Crystal; Case; Theory; Remark; Result
bond-breaking step that turns adsorbed Ti(NH3)F3 into adsorbed Ti(NH3)F2 plus fluorine adatom on N/Ti-terminated TiN(100); -; harmonic transition-state theory on r2SCAN+rVV10//rev-vdW-DF2; the same calculation in rev-vdW-DF2 missed its lab check on barriers; "log10 of the forward rate constant in s⁻¹ (200 °C) 0.1; log10 of the forward rate constant in s⁻¹ (300 °C) 2.2; log10 of the forward rate constant in s⁻¹ (400 °C) 3.7; log10 of the backward rate constant in s⁻¹ (300 °C, per site at unit coverages) 7.2"
bond-breaking step that turns adsorbed Co(C2H5)Cl into adsorbed Co(C2H4)Cl plus hydrogen adatom on Al/Co-terminated CoAl(110); -; harmonic transition-state theory on rev-vdW-DF2; "this method missed its lab check on barriers; the program warned about an electronic state; the barrier may be too low, as DFT didn't follow the whole path"; "log10 of the forward rate constant in s⁻¹ (200 °C) 7.8; log10 of the forward rate constant in s⁻¹ (300 °C) 8.4; log10 of the forward rate constant in s⁻¹ (400 °C) 8.8; log10 of the backward rate constant in s⁻¹ (300 °C, per site at unit coverages) 3.2"
O atom transfer from adsorbed HCO to the Si-terminated (112) surface of tetragonal MoSi2, leaving CH*; -; harmonic transition-state theory on RPBE//rev-vdW-DF2; -; "log10 of the forward rate constant in s⁻¹ (200 °C) 5.1; log10 of the forward rate constant in s⁻¹ (300 °C) 6.6; log10 of the forward rate constant in s⁻¹ (400 °C) 7.6"
the reaction BC* → B* + C* on Ni/Si-terminated NiSi(111); -; harmonic transition-state theory on r2SCAN+rVV10//rev-vdW-DF2; the same calculation in rev-vdW-DF2 missed its lab check on barriers; "log10 of the forward rate constant in s⁻¹ (200 °C) -1.0; log10 of the forward rate constant in s⁻¹ (300 °C) 1.5; log10 of the forward rate constant in s⁻¹ (400 °C) 3.2"
the reaction CH3C* + O* → CH2C* + OH* on Mo(111); -; harmonic transition-state theory on r2SCAN+rVV10//rev-vdW-DF2; the same calculation in rev-vdW-DF2 missed its lab check on barriers; "log10 of the forward rate constant in s⁻¹ (200 °C, per site at unit coverages) 3.6; log10 of the forward rate constant in s⁻¹ (300 °C, per site at unit coverages) 5.2; log10 of the forward rate constant in s⁻¹ (400 °C, per site at unit coverages) 6.3; log10 of the backward rate constant in s⁻¹ (300 °C, per site at unit coverages) 7.5"
the reaction Si(CH3)2(CHCH2)* → Si(CH3)2* + CH2CH* on Cu(111); -; harmonic transition-state theory on optB88-vdW//rev-vdW-DF2; the same calculation in rev-vdW-DF2 missed its lab check on barriers; "log10 of the forward rate constant in s⁻¹ (200 °C) 3.3; log10 of the forward rate constant in s⁻¹ (300 °C) 5.1; log10 of the forward rate constant in s⁻¹ (400 °C) 6.3; log10 of the backward rate constant in s⁻¹ (300 °C, per site at unit coverages) 12.4"
the reaction Ir(acac)* → Ir* + acac* on Al/Ir-terminated IrAl(110); acac: acetylacetonate; harmonic transition-state theory on RPBE//rev-vdW-DF2; the saddle is mainly another motion than the bond's breaking; "log10 of the forward rate constant in s⁻¹ (200 °C) 2.2; log10 of the forward rate constant in s⁻¹ (300 °C) 4.1; log10 of the forward rate constant in s⁻¹ (400 °C) 5.4; log10 of the backward rate constant in s⁻¹ (300 °C, per site at unit coverages) 5.4"
the reaction O2* → 2 O* on Ru(10-15); -; harmonic transition-state theory on r2SCAN+rVV10//rev-vdW-DF2; "the same calculation in rev-vdW-DF2 missed its lab check on barriers; it probably has a faster way to split"; "log10 of the forward rate constant in s⁻¹ (200 °C) 12.8; log10 of the forward rate constant in s⁻¹ (300 °C) 12.9; log10 of the forward rate constant in s⁻¹ (400 °C) 12.9; log10 of the backward rate constant in s⁻¹ (300 °C, per site at unit coverages) -20.2; log10 of the reaction probability per collision from the gas (300 °C) 0.0"
SiI3OC(CH3)(CHC(CH3)(O))* → acac* + SiI3* on the Si-terminated PtSi(011) surface (b < a < c); acac: acetylacetonate; harmonic transition-state theory on RPBE//rev-vdW-DF2; "a lower, chelated state may have been missed; only an estimate, as no saddle converged"; "log10 of the forward rate constant in s⁻¹ (200 °C) 4.3; log10 of the forward rate constant in s⁻¹ (300 °C) 6.0; log10 of the forward rate constant in s⁻¹ (400 °C) 7.2"
dissociation of adsorbed CH3CHCH3 into adsorbed CH3CHCH2 and an adsorbed H atom on Al-terminated γ-TiAl(110); -; harmonic transition-state theory on rev-vdW-DF2; this method missed its lab check on barriers; "log10 of the forward rate constant in s⁻¹ (200 °C) 3.9; log10 of the forward rate constant in s⁻¹ (300 °C) 5.5; log10 of the forward rate constant in s⁻¹ (400 °C) 6.6; log10 of the backward rate constant in s⁻¹ (300 °C, per site at unit coverages) 3.8"
reaction C6H6* → CHCHCHCHCHCH* on W(110); -; harmonic transition-state theory on r2SCAN+rVV10//rev-vdW-DF2; the same calculation in rev-vdW-DF2 missed its lab check on barriers; "log10 of the forward rate constant in s⁻¹ (200 °C) 2.8; log10 of the forward rate constant in s⁻¹ (300 °C) 4.6; log10 of the forward rate constant in s⁻¹ (400 °C) 5.8; log10 of the backward rate constant in s⁻¹ (300 °C) -1.8; log10 of the reaction probability per collision from the gas (300 °C) 0.0"
the reaction Al(C2H5)3* + RhCl(CO)2* → Al(C2H5)3Cl* + Rh(CO)2* on Al/Rh-terminated RhAl(110); -; harmonic transition-state theory on RPBE//rev-vdW-DF2; a lower path, on which other bonds change too, may exist; "log10 of the forward rate constant in s⁻¹ (200 °C, per site at unit coverages) 8.9; log10 of the forward rate constant in s⁻¹ (300 °C, per site at unit coverages) 9.6; log10 of the forward rate constant in s⁻¹ (400 °C, per site at unit coverages) 10.1; log10 of the backward rate constant in s⁻¹ (300 °C, per site at unit coverages) 4.3"